DFT results

r2SCAN-D4//ωB97X-D3(BJ) gives the gas-phase ion-pair formation e⁻ + TiCp(NH2)2 → TiCp(NH2)⁺ + NH2⁻ + e⁻ (remark: not checked against measurements) a thermochemical reaction threshold ΔE(0 K) of 9.28 eV.
rev-vdW-DF2//r2SCAN+rVV10 predicts that the reaction AlHMe2 → AlMe2* + H* (dissociative adsorption) on clean (111) surface of Rh (0.99 nm² slab cell) (remark: r2SCAN+rVV10 missed its lab check on barriers; a higher saddle may lie on the way; its electronic state is in doubt; other bonds change too; r2SCAN+rVV10's magnetism here may be an artefact; the saddle covers only a later part of the step) has a reverse activation energy of 0.10 eV.
optB88-vdW//rev-vdW-DF2 gives the reaction AlH(N(CH3)3)* → AlH* + N(CH3)3* on Al/Ir-terminated IrAl(110) (remark: this method puts whole depositions too far uphill; a bond is so stretched that an adsorbate may be little more than its pieces) an energy of reaction with all species adsorbed separately of 0.11 eV.
RPBE//r2SCAN+rVV10 predicts that bis(cyclopentadienyl)ruthenium adsorbed on bare Mo(110) (1.12 nm² cell) (remark: not checked against measurements; crowded by its periodic images; the adsorbed molecule has a nearly broken bond) has a molecular E_ads, negative for exothermic adsorption of -1.14 eV.
PBEsol predicts that Sc-doped polar orthorhombic Hf0.5Zr0.5O2 (Pca2₁) with Sc on 6.25% of cation sites and charge-compensating vacancies on 1.56% of O sites ((111)-oriented film, ε = +1% (biaxial), one Hf15Zr15Sc2O63 special quasirandom structure, monodomain, x1 along the long cell axis, x3 along P referenced to fluorite) (remark: not checked against measurements) has an elastic modulus C44 of 77 GPa, an elastic modulus C55 of 73 GPa and an elastic modulus C66 of 109 GPa.
BEEF-vdW on rescaled rev-vdW-DF2 geometries predicts that O in place of one Pd atom in the top plane of the Pd(111) surface (O relaxes off the site) (remark: the same calculation in rev-vdW-DF2 missed its lab check on pure metals; metastable, as the impurity lies lower away from the site) has a formation energy of substitutional O on the Pd site relative to H2O(g) − H2(g) and Pd(s) of 2.22 eV and an energy change on moving the impurity to this site from an equivalent site 4.5 Å below the surface of -1.09 eV.
CCSD(T)//ωB97X-D3(BJ) predicts that the gas-phase dissociative ionization e⁻ + BaF2 → BaF⁺ + F + 2 e⁻ (remark: not checked against measurements) has a thermochemical reaction threshold ΔE(0 K) of 10.78 eV.
ωB97M-V//ωB97X-D3(BJ) gives the gas-phase dissociation SbH2(NHMe)⁺ → SbH(NHMe) + H⁺ (remark: not checked against measurements) a D(0 K) of 8.05 eV.
PBE0-D3(BJ)//ωB97X-D3(BJ) gives gaseous SiCl3(OPh) (name: trichloro(phenoxy)silane) (remark: not checked against measurements) an IE_v of 9.03 eV, an AIE of 8.44 eV, an adiabatic electron affinity EA_ad of 0.64 eV and a first VDE of the corresponding monoanion of 2.76 eV.
PBEsol predicts that Hf-doped wurtzite GaN with Hf on 18.8% of cation sites and charge-compensating vacancies on 6.25% of cation sites (stress-free, Ga36Hf9N48 SQS supercell, one configuration) (remark: not checked against measurements) has an a-axis length of 3.266 Å and a c-axis lattice parameter of 5.161 Å.
r2SCAN+rVV10 gives yttrium-doped wurtzite AlN (33.3% of cation sites) (single-domain (0001) epitaxial film, +3% biaxial strain, alloy modeled by one Al32Y16N48 SQS) a clamped-ion term e33^(0) of -0.34 C m⁻², an e33^int of 2.85 C m⁻² and a clamped-ion elastic stiffness constant c33 of 331 GPa.
HSE06 on r2SCAN geometries predicts that an In atom (bonded to 5 O at 2.04 to 2.23 Å) (the lower in coupling of 2 such) in InGaZnO4 in a low-density amorphous state at 4.75 g/cm³ (quenched, defect-free, sample ID 8) (remark: such values missed their lab check, which had only other elements; a learned potential made the glass) has a ¹¹⁵In quadrupolar coupling constant C_Q of -324 MHz.